Computed values

compound  theory  remark  result
MoSeTe on PtSeTe  HSE06 with r²SCAN's spin-orbit shift  -  theoretical band gap E<sub>g</sub> of PtSeTe 1.13 eV; theoretical band gap E<sub>g</sub> of MoSeTe 1.59 eV
HfS<sub>2</sub>/HfSe<sub>2</sub> bilayer  HSE06 with r²SCAN's spin-orbit shift  -  theoretical band gap E<sub>g</sub> of HfSe<sub>2</sub> 1.13 eV; theoretical band gap E<sub>g</sub> of HfS<sub>2</sub> 2.01 eV
SnSe on SnS2  HSE06 with r²SCAN's spin-orbit shift  unreliable, as it has next to no gap  theoretical band gap E<sub>g</sub> of SnS<sub>2</sub> 2.46 eV; theoretical band gap E<sub>g</sub> of SnSe 1.51 eV
WS2 on MoSSe  HSE06 with r²SCAN's spin-orbit shift  -  theoretical band gap E<sub>g</sub> of MoSSe 1.94 eV; theoretical band gap E<sub>g</sub> of WS<sub>2</sub> 2.04 eV
HfS2 on HfNI  HSE06 with r²SCAN's spin-orbit shift  -  theoretical band gap E<sub>g</sub> of HfNI 1.37 eV; theoretical band gap E<sub>g</sub> of HfS<sub>2</sub> 2.01 eV
PtSeTe on WSeS  HSE06 with r²SCAN's spin-orbit shift  -  theoretical band gap E<sub>g</sub> of WSeS 1.90 eV; theoretical band gap E<sub>g</sub> of PtSeTe 1.13 eV
LaOCl/HfS<sub>2</sub> bilayer  HSE06 with r²SCAN's spin-orbit shift  -  theoretical band gap E<sub>g</sub> of HfS<sub>2</sub> 2.01 eV; theoretical band gap E<sub>g</sub> of LaOCl 5.90 eV
W<sub>0.75</sub>Mo<sub>0.25</sub>Se<sub>2</sub>/WSeS bilayer  HSE06 with r²SCAN's spin-orbit shift  -  theoretical band gap E<sub>g</sub> of WSeS 1.90 eV; theoretical band gap E<sub>g</sub> of W0.75Mo0.25Se2 1.74 eV